With DFT-PBEsol, we obtain for ordered Mg$_{4}$PdAg$_{2}$Sn$_{0.5}$Si$_{0.5}$ (C2/m, #12) (at 3 GPa) a density of states N(E) averaged over approximately E$_{F}$ ± 0.4 eV of 0.283 states/eV per atom.
In experiments on unstrained ZnO (zinc blende, F-43m), the band gap is 3.27 eV. With PBEsol+D3, we obtain for zinc-blende ZnO (+1.12% shear strain between [110] and [001]) a calculated energy gap of 0.80 eV.
Calculations on AgSnTlS3 (Cmcm) (+0.8% biaxial strain in the (001) plane) with DFT-HSE06 (remark: doubtful) yield an Im(ñ) at 589 nm of 0.452.
With DFT-r2SCAN, we obtain for Y4SnTe4 (C2/m) (-1.5% biaxial strain in the (100) plane) an atomic volume of 32.5 Å^3/atom.
With BEEF-vdW, we obtain for Y$_{4}$PtAl$_{3}$ (Pmm2, #25) a density of states N(E) averaged over approximately E$_{F}$ ± 0.2 eV of 0.851 states/eV per atom.
With DFT-r2SCAN, we obtain for CuGeF4 (C2/c) a distance from fluorine to the closest atom in its first coordination shell of 1.848 Å and a distance from fluorine to the furthest atom in its first coordination sphere of 2.317 Å.
With DFT-PBEsol, we obtain for InB4N5 (Imm2) a hole effective mass (harmonic mean over directions) of 1.009 m0 and an optical transition energy (median) of 9.681 eV.
Calculations on CaRuC (P4/nmm) (at 6 GPa) with DFT-r2SCAN yield a density of states N(E) averaged over approximately E$_{F}$ ± 0.2 eV of 0.499 states/eV per atom.